According to ωB97M-V//ωB97X-D3(BJ), the gas-phase ion-pair formation e⁻ + InMe2(AsH3) → InMe(AsH3)⁺ + CH3⁻ + e⁻ (remark: not checked against measurements) has a thermodynamic energy threshold E_thr at 0 K of 8.04 eV.
At the RPBE level, S at the bcc Mo Σ11 (332)[1-10] symmetric tilt boundary (0.93 nm² per solute atom) (remark: the same calculation in r2SCAN missed its lab check) shows a segregation energy at the most stable site, relative to a substitutional site in bulk Mo (negative = favorable segregation) of -1.96 eV.
At the HSE06 on r2SCAN geometries level, an O atom (bonded to 2 In and 1 Ga at 1.83 to 2.18 Å) in a-InGaO (In:Ga = 3:1) (quenched sample no. 4, free of defects) (remark: such values missed their lab check; a learned potential made the glass) shows a ¹⁷O quadrupolar coupling constant C_Q of 3.56 MHz.
According to ωB97M-V//ωB97X-D3(BJ), the gas-phase reaction HfI4 + SiH(OSiH3)3 → Hf(Si(OSiH3)3)I3 + HI (second reactant: a molecular model of a hydride; surface modeled: silica) (remark: not checked against measurements; the saddle lies below the separated products; another of the model's groups binds in the highest saddle, which may lie too low) has an activation enthalpy ΔH‡ at 298 K for the singlet pathway from isolated reactants of 176.2 kJ mol⁻¹.
At the r²SCAN level, Ca-Ti co-doped wurtzite AlN with 8.33% Ca and 8.33% Ti on the cation sites (stress-free, Al40Ca4Ti4N48 SQS supercell, one configuration) (remark: not checked against measurements) shows an a of 3.184 Å and a c lattice parameter of 5.028 Å.
At the r2SCAN+rVV10 level, the etch step (*N)2(*NH)Si(NH2) + HF(g) → (*N)2(*NH)SiF + NH3(g) (HF replacing NH2) on β-Si3N4(0001) surface with 6.0 NH2 and 6.0 NH groups per nm² (surface area of 1.50 nm² per cell) (remark: this method missed its lab check on barriers) shows a reaction barrier with respect to the adsorbed reactant of 0.98 eV, a relative energy of the transition state, with the separated reactants as zero of 0.19 eV and an ETS − E_products(ads) of 1.54 eV.
According to r2SCAN ΔSCF on r2SCAN+rVV10 geometries, an F atom (bonded to Mo; F-Mo 1.83 Å; one of 2 alike) of intact adsorbed MoF6 on bare Co(0001) surface (1.19 nm⁻² coverage) (remark: not checked against measurements; at best metastable, as a reacted form is lower) has an initial-state term of ΔEB(F 1s) relative to F attached to Mo in MoF6 gas, after adding the work function Φ of the adsorbate-free surface of -1.28 eV.
According to ωB97M-V//r2SCAN+rVV10, the reaction In(HCOO)2* + F* + HCOOH(g) → In(HCOO)3* + HF(g) at a top In atom (originally bonded to 3 O and 3 F) on fluorinated bixbyite In2O3(111), with 3.4 F per nm² (1.78 nm² cell) (remark: not checked against measurements; a state may be metastable) has a reaction energy of the ligand's uptake of -0.06 eV.
At the r²SCAN level, O vacancy in the vicinity of the a-InGaZn4O7/a-HfO2 interface (5.4 Å into the amorphous HfO2 from interface 1, total charge 0, reaction: the O vacancy + H2 → 2 H on its cations) (remark: one path at one site in one model; only H's modes are counted, with one too many at the saddle; not checked against measurements) shows a ZPE correction to Ea,fwd with ordinary hydrogen (protium) of -0.094 eV, a zero-point energy of the transition state minus that of the reactant state, with deuterium of -0.067 eV, a zero-point vibrational energy correction to the reverse activation barrier, ordinary hydrogen (¹H) of -0.078 eV, a ZPE correction to the reverse activation energy (D) of -0.055 eV, a ZPE correction to the reaction energy (H) of -0.016 eV and a reaction-energy shift from zero-point motion for ²H of -0.011 eV.
According to scalar-relativistic Hartree-Fock, an isolated system of one neutral oxygen atom and one neutral zirconium atom (lowest-energy electronic solution found, classical scattering integral over the repulsive part of the pair potential, energy as ECM) (remark: not checked against measurements) has a momentum-transfer cross section at 100 eV of 2.57 Å², a momentum-transfer cross section at 300 eV of 1.60 Å², a momentum-transfer cross section at 1000 eV of 0.790 Å² and a momentum-transfer cross section at 3000 eV of 0.352 Å².
According to PBEsol ΔSCF on r2SCAN+rVV10 geometries, a C atom (in C2H4O; bonded to 3 H and C) of reacted MeCHO (inserted into a surface Si-Si bond) on Si(100)-(2×1) with two Cl atoms per dimer, one at each end (0.85 nm⁻² coverage) (remark: other products may be lower) has an EB(C 1s) (adsorbate-free surface E_vac = 0, calibrated to one experimental line) of 289.85 eV.
According to PBEsol ΔSCF on HSE06 geometries, an N atom (bonded to 1 H at 1.02 Å, 1 Al at 1.91 Å and 2 Ga at 1.96 to 1.97 Å; 1.1 Å into the Al0.25Ga0.75N from the interface at the N face (000-1) of Al0.25Ga0.75N) in a stack of Al2O3 layer on the (0001) surface of Al0.25Ga0.75N (remark: atoms' shifts narrowly missed their lab check; one small model of the interface; the glass has partly ordered) has a ΔBE(N 1s) vs. the Al0.25Ga0.75N interior mean of 0.77 eV, a N 1s XPS shift (initial-state part, referenced to the average peak position inside the Al0.25Ga0.75N) of 0.22 eV and a final-state contribution to the N 1s core-level shift relative to the mean line inside the Al0.25Ga0.75N of 0.55 eV.
At the PBEsol ΔSCF on r2SCAN geometries level, an O atom (bonded to 1 Hf at 2.08 Å and 3 Mo at 2.11 to 2.34 Å; 1.4 Å outside the electrode's outer plane) in a stack of monoclinic HfO2(010) between Mo(110) electrodes with 5.6 more O per nm² (remark: atoms' shifts narrowly missed their lab check; one small model of the interface; the oxide's binding energies are probably too high) shows an O 1s CEBE (zero at EF, scale calibrated to one measured line) of 531.10 eV.
At the rev-vdW-DF2 level, H adatom on the Ru(10-15) surface with an initial O areal density of 11.8 nm⁻² (in-plane cell area 1.35 nm²) (remark: the search may have missed a lower arrangement of the layer) shows a smallest bond length between H of the adsorbate and Ru of the surface of 1.79 Å.
At the BEEF-vdW on rev-vdW-DF2 geometries level, an ordered monolayer of the carboxylic acid C13H26O2 (R-COOH → RCOO* + ½ H2, R = dodecyl) on clean tungsten (110) surface (3.54 molecules per square nanometre, with 1 in the computational cell) (remark: not checked against measurements) shows a work function of the bare surface of 5.06 eV.
According to r2SCAN + Boltzmann transport with a constant relaxation time, YMoC2 in #62 (DFT-r2SCAN optimised structure, b0 < a0 < c0) (remark: this method missed its lab check on Hall coefficients for a constant mean free path; the mean Hall coefficient's sign depends on the scattering that is assumed) has an ordinary low-field Hall coefficient RH for B ∥ a at 295 K (negative for electrons) of 4.20 ×10⁻¹⁰ m³/C, an ordinary Hall coefficient for B ∥ b and ωcτ ≪ 1 at 295 K (RH < 0 for electrons) of -2.84 ×10⁻¹⁰ m³/C, an ordinary Hall resistivity per unit field ρH/B at 295 K for weak B along c (negative for electron-like conduction) of 6.83 ×10⁻¹⁰ m³/C and a directionally averaged low-field Hall coefficient R0 at T = 295 K of 2.73 ×10⁻¹⁰ m³/C.
According to dielectric-dependent range-separated hybrid r2SCAN, single Al adatom on a freestanding 1T-PtS2 monolayer has an equilibrium charge state at midgap of 0.00 e, a highest accessible stable charge state q of 2 e and a lower end of the range of stable charges of -1 e.
At the HSE level, Zn(Ga) in InGaZnO4 in #10 (Ga and Zn ordered in rows, charge 0, spin 1/2, about Cs symmetry, nucleus: Ga with 5 O at 1.88 to 2.00 Å, 1.94 Å from the atom with the most spin) (remark: the isotropic part lacks core polarization) shows a ⁶⁹Ga A-tensor eigenvalue of least magnitude of -66.4 MHz, a gallium-69 hyperfine parameter along the principal axis of second-strongest coupling of -68.8 MHz and a ⁶⁹Ga principal hyperfine coupling constant (largest in magnitude) of -70.8 MHz.
According to RPBE + a wind-force scattering model, the vacancy-mediated jump of one Mg solute atom into an adjacent vacant Nb site in Nb in #229 (d = 2.86 Å, Δ(x, y, z) = (0.5, 0.5, 0.5) in fractional coordinates) (remark: the same calculation in r2SCAN missed its lab check; its sign is often wrong in transition metals) has an electron-wind coefficient K = Z*_wind ρ for current along the jump (negative for a push along the electron flow) of 53 uOhm cm.
According to transition-state theory on HSE06-D3(BJ)//r2SCAN+rVV10, the reaction benzotriazole → C6H4N3* + H* (by N-H scission, opening one of the surface's Si-O bonds) on amorphous SiO2 surface with an OH density of 4.1 nm⁻² (1.45 nm² periodic slab, gas held at 10 Pa) (remark: r2SCAN+rVV10 missed its lab check on sticking probabilities; one patch of a glass that a learned potential made; the slab has a lower form; with estimated vibrations) has a log10 k_fwd (k_fwd in s⁻¹, adsorbed reactant) at 250 °C of -6.0.
According to RPBE//rev-vdW-DF2, the reaction CCCC* → CCC* + C* on Si-terminated C54-TiSi2(111) (remark: the surface itself rearranges) has an activation energy from the adsorbed reactant of 1.15 eV.
At the ωB97M-V/C-PCM//B3LYP-D4 level, aqueous-phase silicon–oxygen bond cleavage by HF in hydrogen silsesquioxane modeled as the SiH(OSiH3)2–OSiH3 cluster (3 extra explicit H2O, [etchant] = 1 M, associative pathway) (remark: this method missed its lab check) shows a Gibbs energy change ΔG for forming the prereaction complex from the separated reactants at 25 °C of 43.0 kJ mol⁻¹, a Gibbs free energy difference ΔG at 25 °C of transition state 1 (Si-F formation accompanied by H transfer) with respect to the sum of the isolated reactants of 70.8 kJ mol⁻¹, a relative Gibbs energy of intermediate 1 (adduct, 25 °C, separated reactants = 0) of 58.7 kJ mol⁻¹, a free energy of intermediate 2 (an adduct) with respect to the isolated reactants at 25 °C of 46.8 kJ mol⁻¹, a ΔG(TS3, Si–O cleavage) vs. separated reactants at 25 °C of 48.2 kJ mol⁻¹ and a G(product complex) − G(separated reactants) at 25 °C of 31.7 kJ mol⁻¹.
At the r2SCAN+rVV10//rev-vdW-DF2 level, the reaction (Cp)* → CHCHCHCHCH* on Al-terminated θ-CuAl2(001) (remark: the same calculation in rev-vdW-DF2 missed its lab check) shows an activation energy from the adsorbed reactant of 1.49 eV.
At the binary-encounter-Bethe (BEB) theory on Hartree-Fock orbitals with an ωB97M-V threshold level, gaseous SiCl3Br (name: bromotrichlorosilane) (remark: not checked against measurements) shows an electron-impact total ionization cross section (TICS) at 100 eV of 14.3 Å², an electron-impact total ionization cross section (TICS) at 200 eV of 11.0 Å², an electron-impact total ionization cross section (TICS) at 500 eV of 6.28 Å² and an electron-impact total ionization cross section (TICS) at 1000 eV of 3.75 Å².
At the r²SCAN level, an O atom (bonded to 1 Ga and 2 Zn; to 2 Ga and 2 Zn without the defect; 3.31 Å from the defect) at interstitial H (charge +1; as a hydroxyl; nearest metals Ga at 2.4 Å, Ga at 2.6 Å, Zn at 2.6 Å, Zn at 2.6 Å and Zn at 2.6 Å) in a-GaZnO (Ga:Zn = 1:1) (remark: such values missed their lab check; a learned potential made the glass; includes a lasting rearrangement of the glass) shows a ¹⁷O quadrupolar coupling constant C_Q of 4.18 MHz and an EFG asymmetry parameter η of 0.78.
At the r2SCAN+rVV10 level, an inhibitor layer of 1,2-ethanedithiol (bound by ethanedithiol + OH* → C2H5S2* + H2O) on amorphous Al2O3 with 7.2 OH per nm² (1.11 nm² cell, 0.9 molecules per nm²) (remark: one patch of a glass that a learned potential made; the slab has a lower form) shows a highest occupied Kohn-Sham eigenvalue of the slab, measured from the vacuum level of -5.55 eV and an E_CBM − E_vac of the slab of -1.95 eV.
According to scalar-relativistic r2SCAN, an isolated system of one neutral silver atom and one neutral tungsten atom (spin-polarized (unrestricted), lowest state found) has a N↑ − N↓ at 1.1 Å separation of 3, a N↑ − N↓ at 1.2 Å separation of 3, a N↑ − N↓ at 1.3 Å separation of 3, a N↑ − N↓ at 1.4 Å separation of 5, a N↑ − N↓ at 1.5 Å separation of 5 and a N↑ − N↓ at 1.6 Å separation of 5.
At the optB88-vdW//rev-vdW-DF2 level, a Ni2Si(111) slab in #62 (outer planes as cut: Si/Si/Ni2/Si at depths of 0.0/0.2/0.4/0.6 Å, axes: 5.0 × 3.7 × 7.0 Å) (remark: not checked against measurements) shows a work function of 4.90 eV. When Ni2Si (Pnma) is measured, the work function is 4.94 eV.
At the r²SCAN level, an O atom (bonded to 1 In and 3 Zn; 2.92 Å from the defect) at an O vacancy holding one H (charge +1; as H on metal; the missing O was bonded to 1 In, 1 Ga and 2 Zn; nearest metals Ga at 1.8 Å, Zn at 2.0 Å, Zn at 2.4 Å, In at 2.6 Å and Zn at 3.5 Å) in amorphous In-Ga-Zn oxide (In:Ga:Zn = 2:1:3) (remark: not checked against measurements; a learned potential made the glass; without the cell's charged background, about 0.2 eV higher per unit of positive charge; with the core hole its sign may differ) shows an O 1s binding energy shift without final-state effects, relative to the O average in the defect-free film of 0.21 eV and an initial-state contribution to the O 1s binding energy shift, referenced to the same atom with no defect present of 0.23 eV.
According to harmonic transition-state theory on rev-vdW-DF2, the Rh(111) surface step from RhO(acac)* to Rh(acac)* + O* (acac: acetylacetonate) (remark: this method missed its lab check on barriers) has a log10 k_fwd (s⁻¹) at 200 °C of 7.8, a log10 k_fwd (s⁻¹) at 300 °C of 8.8, a log10 k_fwd (s⁻¹) at 400 °C of 9.4 and a log10 of the reverse rate constant in s⁻¹ at 300 °C, per site at unit coverages of 10.7.
At the PBE0-D3(BJ) on r2SCAN+rVV10 geometries level, one H2O molecule in amorphous porous organosilicate (SiCOH) with a 2:3 molar ratio of methyl groups to silicon (Si27C18O45H54 structural model) (one amorphous cell, at the diffusion path's bottleneck, nearest atom 2.62 Å from its center in the gas-free matrix, minimum penetrant–matrix distance H–H 2.50 Å) (remark: the same calculation in r2SCAN+rVV10 missed its lab check on average over such films; the glass is a bond-switching model; one of the path's saddles is unconfirmed, so the barrier may be too low) shows an activation energy of permeability (peak of the lowest-barrier path across the glass, gas-phase reference) of -0.25 eV and a diffusion energy barrier ΔE_diff (top of the easiest pathway through the glass, with the lowest-energy site as zero) of 0.23 eV.
At the r²SCAN level, a free-standing 1.36 nm thick (110) film of WSi2 in I4/mmm (6 atomic layers) (remark: not checked against measurements) shows an E − E_bulk per atom at 0 K of 0.300 eV/atom and a surface excess energy based on nominal area at 0 K of 2.44 J/m².